| Formula | Case | Method | Remark | Result |
|---|---|---|---|---|
| gas-phase dissociation InHMe2⁻ → InMe2⁻ + H | - | ωB97M-V//ωB97X-D3(BJ) | not checked against measurements | dissociation energy at 0 K 2.10 eV |
| amorphous SiO<sub>2</sub> with 4.1 OH per 100 Å² of surface | reaction O-H* + MoF6 → O-MoF5* + HF at a full inhibitor layer of trimethoxy(propyl)silane (bound by Si(nPr)(OMe)3 + H* → SiC5H13O2* + CH4O; 2.8 per nm²), 1.45 nm² supercell, gas pressure 10 Pa | transition-state theory on rev-vdW-DF2//r2SCAN+rVV10 | not checked against measurements; one patch of a glass that a learned potential made; the slab has a lower form; with estimated vibrations | log10 of the rate constant of the reaction from the adsorbed state in s⁻¹ (400 °C) -5.4 |
| gaseous H2NO⁻ | singlet, anion of: aminoxyl radical | ωB97X-D3(BJ) | - | zero-point energy 0.705 eV |
| Al-site B paired with Al-site Sc at the (11-20) 180° domain boundary in AlN (wurtzite) | inversion boundary with armchair geometry, one defect of charge 0 per 107 Å² of boundary, on sites (0.333, 0.667, 0) and (-0.667, -0.333, 0) of the nonpolar prototype cell | r2SCAN+rVV10 | - | shortest bond of B (at its best place at the wall) 1.61 Å; Bader charge of B (at its best place at the wall) 2.21 e; shortest bond of Sc (at its best place at the wall) 2.03 Å; Bader charge of Sc (at its best place at the wall) 1.88 e; shortest bond of B (in its preferred domain) 1.62 Å; Bader charge of B (in its preferred domain) 2.19 e |